Simulation summary

* ordered W₀.₅Mo₀.₅Se₀.₅Te₁.₅ in P3m1, neutral V_Te (site 3 of 3), 24-atom cell, from the pure elements: PBE (remark: doubtful: it includes the strain energy of another functional's geometry) defect formation enthalpy ΔH_f 2.04 eV
* ordered MoS₁.₅Se₀.₅ in P3̄m1, neutral S_Se, 36-atom cell, from the pure elements: PBE+D3(BJ) defect formation enthalpy ΔH_f -0.57 eV
* Mg₂GeHfO₆ in R3, neutral V_Mg (site 2 of 2), 40-atom cell, from the pure elements: PET-OMat-S+D3(BJ) (machine-learned potential) defect formation enthalpy ΔH_f 8.71 eV
* ordered WS₀.₅Se₁.₅ in P3m1, neutral S_Se (site 3 of 3), 24-atom cell, from the pure elements: PBE+D3(BJ) defect formation enthalpy ΔH_f -0.58 eV
* ordered In₀.₅Al₁.₅O₃ in R3, neutral In_Al (site 1 of 3), 40-atom cell, from the pure elements: PBEsol (remark: doubtful) defect formation enthalpy ΔH_f 4.90 eV
* ZrNi₂ in Fd3̄m, neutral Zr_Ni, 24-atom cell, Ni-rich: PBE defect formation enthalpy ΔH_f 2.21 eV
* chalcopyrite ZnGeP₂ in I4̄2d, neutral V_Zn, 32-atom cell, from the pure elements: PBEsol defect formation enthalpy ΔH_f 2.90 eV
* beta-Si3N4 in P63/m, neutral N vacancy (site 2 of 2), 28-atom cell, Si-rich: PET-OMat-S (machine-learned potential) defect formation enthalpy ΔH_f 2.69 eV
* In4P2AsSb in Amm2, neutral In vacancy (next to 2 As and 2 P), 32-atom cell, from the pure elements: r²SCAN+D4 (remark: doubtful: it includes the strain energy of another functional's geometry) defect formation enthalpy ΔH_f 4.12 eV
* HfSeTe, neutral Te vacancy in a sheet, 48-atom cell, from the pure elements: PBE (remark: doubtful: it includes the strain energy of another functional's geometry) defect formation enthalpy ΔH_f 2.20 eV
* Sr₂SnS₄ in Ama2, neutral S_Sn, 28-atom cell, from the pure elements: r²SCAN+rVV10 (remark: doubtful: it includes the strain energy of another functional's geometry) defect formation enthalpy ΔH_f 3.44 eV
* ordered MgS₀.₅Se₀.₅ in R3m, neutral Hᵢ, 32-atom cell, from the pure elements: SCAN (remark: doubtful: it includes the strain energy of another functional's geometry) defect formation enthalpy ΔH_f 2.09 eV